Computed values

r²SCAN+rVV10 predicts that TaB2 (10-12) (P6/mmm) deposited on BaTiO3 (100) (P4mm) (remark: this method failed a lab check: work of separation) has a work of separation of 2.38 J/m².
r²SCAN+rVV10 predicts that P42/mnm TaO2(100) on I4/mmm Sr4As2O(001) (remark: this method failed a lab check: work of separation) has a work of separation of 1.21 J/m².
r²SCAN+rVV10 gives P42/mmc PtS(112) on R-3 CaMgC2O6(10-14) a work of separation of 1.12 J/m², a shortest distance across of 2.17 Å and an interface dipole of 1.41 eV.
r²SCAN+rVV10 gives Si3N4 (10-10) (P31c) deposited on Si (110) (Fd-3m) a work of separation of 3.09 J/m², a shortest distance across of 1.70 Å and an interface dipole of -1.25 eV.